Hf3Ti3AlIn (space group Pmm2); MS-PBEl (remark: doubtful: it includes the strain energy of another functional's geometry); energy of mixing from Hf3Ti3Al2 and Hf3Ti3In2 in the Pmm2 structure 10.47 meV/atom
Hf6Ti6Al3In (space group Fmm2); MS-PBEl (remark: doubtful: it includes the strain energy of another functional's geometry); energy of mixing from Hf3Ti3Al2 and Hf3Ti3In2 in the Pmm2 structure 4.237 meV/atom